DFT results

Formula; Space group; System; Functional; Remark; Result
Au-Rh compound AuRh; P-6m2, no. 187; -; DFT-HSE06; -; calculated band gap 0.00 eV
Cu2MnSnTeSe3; Cm; -; DFT-r2SCAN; -; lowest optical-branch frequency at the BZ center (negative for an imaginary mode) 52.43 cm⁻¹
Y-Sc-Cd compound YScCd; I4mm, no. 107; -; SevenNet-l3i5 (machine-learned potential); -; atomic volume 25.5 Å3/atom
ordered In0.6Al0.4As; R3m, no. 160; under 4 GPa pressure; GFN1-xTB (tight binding); without LO-TO splitting; highest-frequency Γ mode without LO–TO splitting 383 cm⁻¹
InAl2As3; Imm2; -1.2% biaxial strain in the (001) plane; DFT-r2SCAN; -; "unit-cell parameter a 4.057 Å; length of lattice vector b 12.18 Å; c 5.888 Å; ρ 4.494 g/cm3; nearest-neighbor distance averaged over all atoms 2.471 Å; shortest As nearest-neighbour distance 2.440 Å"
AuAlS2; P2/c; +1.5% uniaxial strain along [001]; DFT-HSE06; -; atomic volume 19.0 Å3/atom
HgZnSe2; Pmc21; -; MN15-L; -; calculated minimum direct energy gap 0.646 eV
ordered ZnS0.25Se0.5Te0.25; I-4, no. 82; -; Stillinger-Weber (force field); -; atomic volume 23.5 Å3/atom